According to HSE06, a lanthanum–silicon defect pair (La_Zr–Si_Zr) in m-zirconia (charge 0, spin 1/2, about C1 symmetry, nucleus: Zr with 7 O at 2.06 to 2.28 Å, 2.19 Å from the atom with the most spin) (remark: a lower, rearranged state exists; the isotropic part is numerically unsure by about 3 MHz; the isotropic part lacks core polarization) has a smallest-magnitude principal value of the ⁹¹Zr hyperfine tensor of 4.18 MHz, a ⁹¹Zr principal hyperfine coupling constant of intermediate magnitude of 7.93 MHz and an A(⁹¹Zr) principal value (largest in magnitude) of 9.02 MHz.